DFT results

Within r²SCAN+SOC, CsScCdCl$_{6}$ (space group P312, no. 149) is found to have a calculated minimum direct band gap of 4.168 eV.

Ca3WO6 (space group C2/m) (+3% uniaxial strain along [100]) was studied in LDA, where its calculated minimum direct band gap equals 3.048 eV.